Simulation summary

Calculations on the reaction MoCl5* + SiCl3* → MoCl4* + SiCl4* on Mo/Si-terminated tetragonal MoSi2(110) with rev-vdW-DF2 (remark: this method puts whole depositions too far uphill) yield a reaction energy (each species adsorbed separately) of -0.06 eV.